At the r²SCAN+D3(BJ) level, V substituting for Ti in HfTiSe3Te (space group P21/m) (1 in 4) shows a lattice constant a of 6.417 Å, a lattice constant b of 3.696 Å, a lattice constant c of 12.46 Å, a mean distance from the doped site to its 6 nearest neighbours of 2.576 Å and a change in volume per atom of -1.219 %. According to GGA-PBEsol, aluminum on the indium site in Cu3Au-type Ni3In (1 out of 8) has a lattice constant a of 3.664 Å, a mean distance from the doped site to its 12 nearest neighbours of 2.524 Å and a change in volume per atom of -1.518 %. According to r²SCAN, rubidium on the barium site (10-fold site) in Ba2GeBi2 (space group C2/m, #12) (1 out of 12) has a lattice constant a of 13.20 Å, a lattice constant b of 4.508 Å, a lattice constant c of 13.57 Å, a mean distance from the doped site to its 10 nearest neighbours of 3.843 Å and a change in volume per atom of 0.399 %. At the r²SCAN level, Sc6Al2CN (space group Fm-3m, #225) shows a lattice constant a of 8.903 Å.